Computed values

crystal, symmetry, method, remark, highest Γ-point phonon frequency [cm⁻¹]
Hf2Pd3Ag, P4mm, SevenNet-0 (machine-learned potential), without LO-TO splitting, 177